{"formula": "TiO2 (anatase, 12 f.u.) with 2 of the Ti sites occupied by Ga and 1 of the O sites vacant", "case": "lowest arrangement found, stress-free, space group C2/m", "xc": "r²SCAN+rVV10", "remark": "not checked against measurements", "mean distance between titanium and its coordinating neighbours [Å]": 1.932, "effective CN of Ti atoms": 5.7, "mean distance between gallium and its coordinating neighbours [Å]": 1.903, "effective CN of Ga atoms": 4.8}
{"formula": "C (carbon)", "sg": "Fd-3m", "case": "substitutional vanadium, charge +1, V relaxed off the site, no free-carrier scattering, 1e20 defects/cm³", "xc": "PBEsol (partly with r²SCAN force constants) + T-matrix and Boltzmann transport", "remark": "the same calculation in r2SCAN missed its lab check on dopants that give free carriers; from a small supercell, whose images affect the defect strongly", "loss of lattice thermal conductivity (LTC) at 300 K [%]": 75, "increase in inverse thermal conductivity at 300 K [m K/kW]": 1.3}
{"formula": "a 5-layer stack of WS2 in AbA BaB AcA CbC BcB stacking", "case": "sites lettered from the bottom, anions in capitals", "xc": "optB86b-vdW", "remark": "not checked against measurements", "mean on-site electrostatic potential of layer 2 with respect to that of layer 1 (layers labeled from the bottom) [mV]": 7.4, "mean on-site electrostatic potential of layer 3 with respect to that of layer 2 (layers labeled from the bottom) [mV]": -56.9, "mean on-site electrostatic potential of layer 4 with respect to that of layer 3 (layers labeled from the bottom) [mV]": -57.8, "mean on-site electrostatic potential of layer 5 with respect to that of layer 4 (layers labeled from the bottom) [mV]": -8.0}
{"formula": "F–Si bond cleavage in adsorbed SiF on Mo(110), leaving F* and Si*", "xc": "RPBE//rev-vdW-DF2", "forward barrier Ea,fwd, referenced to the adsorbed reactant [eV]": 1.19}
{"formula": "FSG (SiOF) with 7 at.% F (modeled as Si36F8O68)", "case": "one Kr atom", "xc": "r²SCAN+rVV10", "remark": "not checked against measurements; the glass is a bond-switching model", "incorporation energy at the lowest-energy site (relative to the isolated gas species, negative if bound, median of 5 supercells) [eV]": -0.28, "E_sol + ΔZPE (lowest-energy site, free-gas reference, negative if bound, median of 5 cells) [eV]": -0.27}
{"formula": "bare Ge(100), with buckled dimers (p(2×2)) versus amorphous SiO2 with 4.1 OH per nm²", "case": "initial uptake of Ge2H6 with no inhibitor, precursor at 10 Pa", "xc": "transition-state theory on HSE06-D3(BJ)//r²SCAN+rVV10 (no better than guessing on published processes)", "remark": "r2SCAN+rVV10 missed its lab check on sticking probabilities; first steps on ideal surfaces, not a film's selectivity; one patch of a glass that a learned potential made; the limits are for a further step that takes 1 s or no time; the slab has a lower form; this approach missed its lab check on selectivity; uptake on bare Ge may be too low", "lower-limit uptake-rate ratio of bare germanium to SiO2 at 400 °C (log10 scale)": 11.0, "lower-limit uptake-rate ratio of bare germanium to SiO2 at 500 °C (log10 scale)": 8.2, "lower-limit uptake-rate ratio of bare germanium to SiO2 at 600 °C (log10 scale)": 6.0, "upper limit at 400 °C of log10(uptake rate on bare Ge / uptake rate on SiO2)": 12.2, "upper limit at 500 °C of log10(uptake rate on bare Ge / uptake rate on SiO2)": 10.9, "upper limit at 600 °C of log10(uptake rate on bare Ge / uptake rate on SiO2)": 9.9}
{"formula": "bare Ru(0001)", "case": "reaction MoCp2H2 → MoH(C5H5)2* + H* (MoCp2H2 = bis(cyclopentadienyl)dihydridomolybdenum), 1.01 nm² cell", "xc": "r²SCAN+rVV10", "remark": "not checked against measurements; a structure isn't fully relaxed", "reaction energy from the separated reactants to the adsorbed products [eV]": -2.73}
{"formula": "Al-doped β-Ga2O3 (C2/m, 8.33% of Ga sites substituted, 3.2×10²¹ cm⁻³)", "case": "periodic array of neutral dopants, site beside 6 O, at the undoped r2SCAN lattice, site symmetry m, no spin-orbit coupling", "xc": "HSE06 on r²SCAN geometries", "remark": "this method missed its lab check; another form is close in energy, and other methods may prefer it", "calculated doped-minus-undoped band gap difference using the host-like band edges [eV]": 0.049}
{"formula": "amorphous SiO2 with 4.1 OH per nm²", "case": "loss peak (mostly the O-H stretch of OH bonded to Hf and Si) in the infrared difference spectrum (after less before, reacting groups only, field normal to the surface, 20 cm-1 line width) of the step O-H* + (O)2HfCl2* → (O)3HfCl* + HCl (earlier: HfCl4 binds at O-H and loses Cl as HCl, then the grafted group loses Cl as HCl to another O-H), 1.5 nm² cell", "xc": "r²SCAN+rVV10", "remark": "such values missed their lab check in r2SCAN+rVV10; one small patch, and a learned potential made the glass; the product may have lower forms", "harmonic normal-mode frequency [1/cm]": 3646}
{"formula": "Mo(NH3)F2(ad) → Mo(NH2)(HF)F(ad) step on the Mo/N termination of β-Mo2N(001)", "xc": "optB88-vdW//rev-vdW-DF2", "remark": "the same calculation in rev-vdW-DF2 missed its lab check", "forward barrier Ea,fwd, referenced to the adsorbed reactant [eV]": 1.10}
{"formula": "the L12 Al3Sc(111) / 7 atomic planes of N-terminated rock-salt TiN(111) / L12 Al3Sc(111) junction", "case": "listed from the bottom up, matched at 1:4:1 surface cells, strained by up to 2.3%, close-packed rows parallel, the two leads aligned", "xc": "r²SCAN", "remark": "an idealized interface", "interlayer distance between TiN and the upper Al3Sc [Å]": 1.14, "nearest-neighbor N-Al distance (shortest) across the upper TiN/Al3Sc interface [Å]": 1.99, "nearest-neighbor N-Sc distance (shortest) across the upper TiN/Al3Sc interface [Å]": 2.17, "nearest-neighbor Ti-Al distance (shortest) across the upper TiN/Al3Sc interface [Å]": 2.95, "nearest-neighbor Ti-Sc distance (shortest) across the upper TiN/Al3Sc interface [Å]": 3.09}
{"formula": "the second intermediate in the aqueous cleavage of the Ge-Sn bond of GeF3-SnH3 (a cluster model of GeSn) by water", "case": "3 further explicit waters, in pure water, associative path; at this point: with the bond broken and a new group on the center", "xc": "ωB97M-V/SMD//B3LYP-D4", "charge of the central Ge in Knizia's intrinsic atomic orbital scheme [e]": 1.89, "charge of the departing Sn atom in the intrinsic atomic orbital basis [e]": -0.06}
{"formula": "N on O's site in amorphous InGaZnO4 (cooled at 3 K/ps)", "case": "at an O site originally bonded to In at 2.06 Å, In at 2.09 Å, In at 2.10 Å", "xc": "HSE06", "remark": "a learned potential made the glass; not checked against measurements, and a related check on crystals missed; one site in one model", "reaction energy for filling the oxygen vacancy with ½N2 (charge state 0 → -1, Fermi level at the CBM, negative if favorable) [eV]": 0.89, "reaction energy for filling the oxygen vacancy with ½N2 (charge state +2 → -1, Fermi level at the CBM, negative if favorable) [eV]": 0.08}
{"formula": "TiN (titanium nitride)", "sg": "Fm-3m", "case": "substrate-free layer, 1.06 nm thick, parallel to the (100) plane, 5 atomic layers, 300 K, current along [011]", "xc": "r²SCAN", "remark": "not checked against measurements", "G_ball/W [G₀/nm]": 17.5, "area-specific ballistic conductance G_bal/A [×10¹⁵ S/m²]": 1.28, "ballistic conductance per area normalized to the bulk value": 1.02, "CRTA conductivity divided by the bulk value at identical τ": 0.958}
{"formula": "Al(C2H5)3I* -> Al(C2H5)3* + I* on γ-TiAl(110) with Al termination", "xc": "optB88-vdW//rev-vdW-DF2", "remark": "the same calculation in rev-vdW-DF2 missed its lab check; only an estimate, as no saddle converged; further bonds break past the saddle", "forward barrier Ea,fwd, referenced to the adsorbed reactant [eV]": 0.33}
{"formula": "electron-impact dissociative attachment of HCNH gas forming HNC and H⁻", "case": "parent molecule: iminomethyl radical", "xc": "ωB97M-V//ωB97X-D3(BJ)", "remark": "not checked against measurements", "thermochemical threshold Eth(0 K) [eV]": 0.55}
{"formula": "near-interfacial V_O defect with one N atom added, a-Al2O3 on a-InGaZnO4", "case": "0.7 Å into the amorphous InGaZnO4 from interface 2", "xc": "HSE06", "remark": "one site in one model; a lower structure may be missing; not checked against measurements", "binding energy of N relative to a free N atom (positive if bound), Fermi level at midgap of amorphous InGaZnO4 [eV]": 2.28, "E_bind of N (isolated-atom reference, positive = stable against loss of the atom), EF at the amorphous InGaZnO4 CBM [eV]": 4.43}
{"formula": "coincidence interface of Pnma NiSi(010) with Ta-terminated WC-type TaN(0001)", "case": "matched at 5:19 surface cells, rotated by 7.4°, TaN strained by 3.5% and -3%", "xc": "r²SCAN+rVV10", "remark": "the same calculation in r2SCAN missed its lab check; an idealized interface; the partner is strained, as a thick film wouldn't be; a lower structure may exist", "interfacial adhesion energy [J/m2]": 5.11, "work of separation, with each side retaining its own interfacial atoms [J/m2]": 5.15}
{"formula": "ScSi", "sg": "Cmcm", "case": "randomly placed Sc atoms on Si sites, 6.2 per 100 lattice sites, or 12% of the Si sites", "xc": "r²SCAN on PBEsol geometries", "N(EF) [states/(eV atom)]": 0.61}
{"formula": "4H-SiC(0001), with one H on each top Si atom, after adsorbing 6.1 O per nm²", "case": "0.98 nm² cell", "xc": "r²SCAN+rVV10", "remark": "a rebuilt layer, which a real surface needn't reach; on the hexagonally stacked one of this polytype's two terraces; this coverage is unstable against its neighbours, or a lower structure was missed; this method missed its lab check on level shifts", "valence band maximum of the slab's upper half relative to vacuum [eV]": -4.56, "E_LUMO − E_vac for the upper half of the slab [eV]": -1.85}
{"formula": "unsupported 8-cation-layer ZrO2 (110) slab cleaved from the monoclinic P21/c phase", "case": "with 5 H2O taken up on each face per 39 Å² cell", "xc": "LDA on r²SCAN+rVV10 geometries", "remark": "not checked against measurements; some molecules are loosely bound and turn easily; sensitive to the arrangement of H", "magnitude of the vacuum-level offset between the two faces [eV]": 0.00}
{"formula": "CH3CH2CH3(ads) on hex. MoSi2(10-11) (Si-term.)", "xc": "rev-vdW-DF2", "ΔZPE of adsorption [eV]": 0.01, "q_Bader(ads) [e]": -0.04, "ΔWF on adsorption, 1.07 nm² per adsorbate [eV]": -0.09, "ω_max of the adsorbate (harmonic) [1/cm]": 2998}
{"formula": "a-In–Ga–Zn–O with cation ratio In:Ga:Zn = 3:1:1", "case": "In atom (bonded to 5 O; 3.98 Å from the defect) at an O vacancy holding one H (charge -1; as H on metal; the missing O was bonded to 2 In and 1 Zn; nearest metals Ga at 1.1 Å, Zn at 1.8 Å, Zn at 2.0 Å, In at 3.3 Å and Zn at 3.4 Å)", "xc": "HSE06 on r²SCAN geometries", "remark": "such values missed their lab check, which had only other elements; a learned potential made the glass; it may ionize in a larger cell; metals trap two of the electrons, and in HSE06 such forms are almost never as stable as charge +1; the sign means little, as η is near 1", "¹¹⁵In C_Q [MHz]": -230}
{"formula": "gas-phase ligand exchange Ru(Me-amd)2(CO)2 + BH3 → RuH(Me-amd)(CO)2 + BH2N(C(CH3)(NCH3))(CH3)", "case": "Me-amd: N,N'-dimethylacetamidinate", "xc": "PBE0-D3(BJ)//ωB97X-D3(BJ)", "remark": "not checked against measurements", "enthalpy change at 298 K from the separated reactants to the singlet activated complex of step 2 of 2 [kJ/mol]": -75.0}